thallium magnesium chromium fluoride Tl$_2$MgCrF$_6$ (I4/mmm) | HSE06 hybrid DFT | calculated smallest direct band-gap energy E$_g$,dir 2.54 eV | calculated electronic band gap E$_g$ with SOC included 2.43 eV
potassium thallium beryllium fluoride K$_3$TlBe$_2$F$_8$ (P$\bar{3}$m1) | r2SCAN meta-GGA | formation energy -3.09 eV/atom
intermetallic BaRhAg$_2$In$_4$ (R$\bar{3}$m) | r2SCAN meta-GGA | 5p orbital population per Ba atom (occupied states) 5.9 | occupied Ba 5p band center relative to the Fermi level -14.04 eV | 4d orbital population per Rh atom (occupied states) 8.6 | occupied Rh 4d band center relative to the Fermi level -2.12 eV | 4d orbital population per Ag atom (occupied states) 9.7 | occupied Ag 4d band center relative to the Fermi level -5.35 eV
yttrium bismuth magnesium oxide YBiMg$_2$O$_6$ (R3) | r2SCAN meta-GGA | m$_e$* (∥ ab) 0.56 m_0 | effective electron mass in the c direction 0.72 m_0
NaLi2UCl6 (R3, No. 146) | r2SCAN+U | electron effective mass m* 50.00 m_0
copper gallium selenide Cu$_3$Ga$_4$Se$_8$ (P$\bar{4}$) | r2SCAN meta-GGA | ω$_p$ 1.82 eV | RMS Fermi velocity 2.47 ×10⁵ m/s | ρ·λ 39.1 ×10⁻¹⁶ Ω m² | smallest intraband plasma frequency 1.62 eV | largest principal value of ω$_p$ 1.90 eV | resistivity scaling figure of merit ρλ for the best axis 35.8 ×10⁻¹⁶ Ω m²
calcium copper nitride Ca$_5$Cu$_2$N$_4$ (P4/ncc) | r2SCAN meta-GGA | conduction-band density-of-states effective mass 1.2 m_0 | conduction band effective density of states N$_c$ at room temperature 3.5e+19 cm⁻³ | energy of the next conduction band above the lowest one 0.00 eV | effective mass (holes) 6.9 m_0 | density-of-states mass m$_d$* for holes 16 m_0 | N$_V$ (300 K) 1.6e+21 cm⁻³
C16H19ClO2S (P-1) | HSE06 hybrid DFT | calculated energy gap 4.10 eV
Cd$_5$GeCl$_{12}$ (C2/m) | HSE06 hybrid DFT | calculated electronic band gap E$_g$ with SOC included 3.97 eV
CoP$_3$O$_9$ (Pccn) | r2SCAN+U | 3d orbital population per Co atom (occupied states) 6.7 | cobalt 3d band centre (filled states only, valence band top at zero) -4.73 eV | 3p orbital population per P atom (occupied states) 1.1 | phosphorus 3p band centre (filled states only, valence band top at zero) -5.86 eV | 2p orbital population per O atom (occupied states) 5.0 | oxygen 2p band centre (filled states only, valence band top at zero) -3.04 eV
rubidium copper oxide RbCuO$_2$ (Cmcm) | r2SCAN meta-GGA | avg. Bader vol. (Rb) 27.1 Å3 | avg. Bader vol. (Cu) 13.0 Å3 | avg. Bader vol. (O) 16.4 Å3
K4LiCe3Se8 (R-3m) | r2SCAN+rVV10 | normalized volume derivative of the magnetic moment, (V/M)(dM/dV) 0.61 | bulk modulus 35.4 GPa